{"formula": "reaction HI* → H* + I* on Ru(0001) precovered with 2.9 tmm per nm²", "case": "1.02 nm² cell, tmm: trimethylenemethane", "xc": "r2SCAN+rVV10//rev-vdW-DF2", "remark": "the same calculation in rev-vdW-DF2 missed its lab check on clean surfaces' barriers; the clean surface's value is doubtful; it binds differently on the clean surface", "transition-state energy relative to that on the clean surface, both referenced to the gas phase [eV]": 0.75}